Ta5VSn2 [P-4m2, #115] | PBEsol | density of states within about 0.4 eV of the Fermi energy: 1.079 states/eV per atom
Hf2ZrC3 [C2/m, #12], neutral C monovacancy (next to 3 Hf and 3 Zr), 24-atom cell | PBEsol | density of states within about 0.4 eV of the Fermi energy: 0.215 states/eV per atom
WCr3 [P4/mmm, #123], neutral Cr monovacancy (next to 8 Cr), 32-atom cell | r2SCAN+rVV10 (remark: doubtful) | density of states within about 0.4 eV of the Fermi energy: 0.393 states/eV per atom | electron spin polarization in an energy window around EF: -36.88 % | net spin magnetization integrated over the cell: 4.994 μ_B | largest on-site spin moment: 2.694 μ_B
Sc7SnGeTe2 [Cm] | BEEF-vdW | density of states within about 0.4 eV of the Fermi energy: 1.094 states/eV per atom
La2Pd5Si2 [P4/mmm] | r2SCAN | density of states within about 0.4 eV of the Fermi energy: 0.445 states/eV per atom
Ag5CuAu [P2/m, #10] | vdW-DF | density of states within about 0.4 eV of the Fermi energy: 0.250 states/eV per atom
YNiAl5 [P4/mmm, #123], Sc atom occupying an Y lattice site, 1 in 4 | r2SCAN+SOC | density of states within about 0.4 eV of the Fermi energy: 0.302 states/eV per atom
Cd3SnS2Se2 [Pmm2, #25] | OFR2 | density of states within about 0.4 eV of the Fermi energy: 0.124 states/eV per atom
La6CoTe2 [P31m, #157], neutral Co on the Te site, 27-atom cell | HSE06 (remark: doubtful: a missing or small moment may come from starting with too little spin, or none) | density of states within about 0.4 eV of the Fermi energy: 0.905 states/eV per atom
Y2RuAgC [P4/mmm, #123] | HSE03 | density of states within about 0.4 eV of the Fermi energy: 0.396 states/eV per atom
Pd2BiTe3 [P-3m1, #164], I atom occupying a Te lattice site, 1 in 18 | HSE06 | density of states within about 0.4 eV of the Fermi energy: 0.400 states/eV per atom
Co6Pd2FeNi [Amm2, #38] | BEEF-vdW | density of states within about 0.4 eV of the Fermi energy: 0.961 states/eV per atom | electron spin polarization in an energy window around EF: -63.86 % | largest on-site spin moment: 2.747 μ_B
MgY2Al [P4/mmm, #123], Sn atom occupying an Al lattice site, 1 in 8 | PBEsol | density of states within about 0.4 eV of the Fermi energy: 0.698 states/eV per atom
TiRhPdCu [Pmmm, #47], neutral Ti on the Cu site, 32-atom cell | AM05 | density of states within about 0.4 eV of the Fermi energy: 0.587 states/eV per atom
Y4Ga2Sn3Ge [Cm, #8] | PBEsol | density of states within about 0.4 eV of the Fermi energy: 0.509 states/eV per atom | Voigt–Reuss–Hill shear modulus: 33.67 GPa | aggregate Young's modulus Y (VRH): 87.40 GPa | Γ-point frequency of the computational cell's topmost phonon branch: 205.6 1/cm | enthalpy of mixing ΔH_mix from the Immm end members Y2GaGe2 and Y2GaSn2: 17.81 meV/atom | polycrystalline Poisson's ratio ν (Hill average): 0.298
Mg15Mn [P-6m2, #187], Cd atom occupying a Mg lattice site (site 2 of 5), 1 in 30 | HISS | density of states within about 0.4 eV of the Fermi energy: 0.316 states/eV per atom | electron spin polarization in an energy window around EF: -4.38 % | net spin magnetization integrated over the cell: 8.981 μ_B | largest on-site spin moment: 4.728 μ_B
Ti4ZnInN2 [P-6m2, #187], B atom occupying a N lattice site, 1 in 8 | HSE06 | density of states within about 0.4 eV of the Fermi energy: 0.309 states/eV per atom
Y2PdGa [P4/mmm, #123], Si atom occupying a Ga lattice site, 1 in 8 | r2SCAN+SOC | density of states within about 0.4 eV of the Fermi energy: 0.528 states/eV per atom
Sc5SbTe5 [P-1, #2], neutral Te monovacancy (site 1 of 3), 33-atom cell | PBEsol | density of states within about 0.4 eV of the Fermi energy: 0.565 states/eV per atom
Sr2Cu2CoO2Se2 [I4/mmm, #139] | EV93 | density of states within about 0.4 eV of the Fermi energy: 0.433 states/eV per atom | electron spin polarization in an energy window around EF: -63.27 % | largest on-site spin moment: 1.977 μ_B
LaPt2PdSi2 [C2/m, #12], Al atom occupying a Pt lattice site, 1 in 8 | PBEsol | density of states within about 0.4 eV of the Fermi energy: 0.485 states/eV per atom
Mg7PbGe4 [C2/m], close pair | r2SCAN | density of states within about 0.4 eV of the Fermi energy: 0.265 states/eV per atom
Sr2Pt3GaSi4 [P-4m2, #115], neutral Si monovacancy (site 3 of 3), 30-atom cell | PBEsol | density of states within about 0.4 eV of the Fermi energy: 0.423 states/eV per atom
La2ZnGe [Fm-3m, #225] | HSE06 | density of states within about 0.4 eV of the Fermi energy: 0.515 states/eV per atom
ScAu4Zn2Al [R-3m, #166], neutral Sc monovacancy, 32-atom cell | PBEsol | density of states within about 0.4 eV of the Fermi energy: 0.350 states/eV per atom
Ru2Si [C2/m] | r2SCAN | density of states within about 0.4 eV of the Fermi energy: 0.633 states/eV per atom
Li5AgCu [Imm2, #44] | HSE12 | density of states within about 0.4 eV of the Fermi energy: 0.301 states/eV per atom
B2 ruthenium aluminide [Pm-3m, #221], Bi atom occupying an Al lattice site, 1 in 16 | MS-B86bl | density of states within about 0.4 eV of the Fermi energy: 0.712 states/eV per atom
Hf4GaN2 [P21/m, #11], neutral Hf monovacancy (3-fold site), 28-atom cell | r2SCAN | density of states within about 0.4 eV of the Fermi energy: 0.312 states/eV per atom
Al [P31m], neutral Al vacancy (site 3 of 4), 54-atom cell | mBEEF | density of states within about 0.4 eV of the Fermi energy: 0.436 states/eV per atom
La2PdAgGe2 [P-6m2] | optB88-vdW | density of states within about 0.4 eV of the Fermi energy: 0.637 states/eV per atom
epsilon-titanium monoxide, Ir atom occupying a Ti lattice site (6-fold site), 1 in 18 | r2SCAN+SOC | density of states within about 0.4 eV of the Fermi energy: 0.187 states/eV per atom